DFT results

triclinic MgTeO3 (magnesium tellurite) (P1) was studied in r²SCAN+rVV10, where its cell volume per atom equals 15 Å3/atom.

tetragonal Hf3TiRe2Ni2 (P-4m2) was studied in r2SCAN, where its cell volume per atom equals 16 Å3/atom.